First-principles data

With HSEsol, we obtain for V2WGe2 (space group P4/mbm) a N(E) within ~0.2 eV of EF of 0.524 states/eV per atom.
Calculations on NbRu5Al4 (space group P4/mmm) (external pressure of 6 GPa) with LAK yield a N(E) within ~0.2 eV of EF of 0.546 states/eV per atom.
With MGGAC, we obtain for CeFeGe2 (space group Cmcm) (remark: doubtful: the average over energy may be far from the value at the Fermi level itself, and can even change the other way) a N(E) within ~0.2 eV of EF of 1.239 states/eV per atom.
With GGA-PBEsol, we obtain for TiNb2Ge2 (space group P4/mbm) (cell parameters taken from TiNb2Si2) a N(E) within ~0.2 eV of EF of 0.316 states/eV per atom.